CaBe4SnO7 (#186) was studied in HSE06, where its calculated bandgap energy equals 6.50 eV.
The (111) surface of L12 ZrAl3 (Pm-3m) was studied in RPBE, where its O adsorption energy (RPBE) equals -1.37 eV.